Simulation summary

## Ni(iPr-dad)2 adsorbed on Ni/Si-terminated NiSi(010) (axes b < a < c), iPr-dad: 1,4-diisopropyl-1,4-diazabutadiene
r2SCAN+rVV10//rev-vdW-DF2 results
remark: the same calculation in rev-vdW-DF2 missed its lab check on binding energies
harmonic free energy of adsorption at 10 Pa (200 °C): -2.21 eV
harmonic free energy of adsorption at 10 Pa (300 °C): -1.87 eV
harmonic free energy of adsorption at 10 Pa (400 °C): -1.52 eV

## Al(CH$_2$CHCH$_2$)I$_2$ on the Al-terminated (100) surface of NiAl
RPBE//rev-vdW-DF2 results
remark: the same calculation in rev-vdW-DF2 missed its lab check on binding energies
harmonic free energy of adsorption at 10 Pa (200 °C): -0.70 eV
harmonic free energy of adsorption at 10 Pa (300 °C): -0.38 eV
harmonic free energy of adsorption at 10 Pa (400 °C): -0.07 eV

## CO adsorbed on Al-terminated D023-ZrAl$_3$(110)
r2SCAN+rVV10//rev-vdW-DF2 results
remark: the same calculation in rev-vdW-DF2 missed its lab check on binding energies
harmonic free energy of adsorption at 10 Pa (200 °C): 0.08 eV
harmonic free energy of adsorption at 10 Pa (300 °C): 0.31 eV
harmonic free energy of adsorption at 10 Pa (400 °C): 0.53 eV

## Rh(C2H4)2Cp adsorbed on Rh(100)
RPBE//rev-vdW-DF2 results
remark: the same calculation in rev-vdW-DF2 missed its lab check on binding energies; an adsorbate's ring lies on the surface, and has nearly left its metal; some starts fell apart, so it may be short-lived
harmonic free energy of adsorption at 10 Pa (200 °C): 0.52 eV
harmonic free energy of adsorption at 10 Pa (300 °C): 0.81 eV
harmonic free energy of adsorption at 10 Pa (400 °C): 1.10 eV